DFT results

crystal; symmetry; system; functional; result
baddeleyite-type hafnium(IV) oxide; -; W-Al pair (W_Hf–Al_Hf), charge 0, spin 1/2, about C1 symmetry, nucleus: Hf with 7 O at 2.02 to 2.24 Å, 3.38 Å from the atom with the most spin; hybrid DFT (HSE06); "net spin on the atom (in its Voronoi cell) 0.006 electrons; net s spin on the atom (in its PAW sphere) 0.001 electrons; net p spin on the atom (in its PAW sphere) 0.001 electrons; net d spin on the atom (in its PAW sphere) 0.004 electrons"
HfSiO4; I41/amd; Mn on Hf's site, charge +2, spin 5/2, about Cs symmetry, nucleus: Si with 4 O at 1.60 to 1.66 Å, 2.64 Å from the atom with the most spin; r²SCAN on HSE06 geometries; net spin on the atom (in its Voronoi cell) 0.004 electrons